Computed values

Task: estimate the r²SCAN+rVV10 result for TlPHSe₃ in No. 12.
Answer: electron effective mass m* 0.33 m0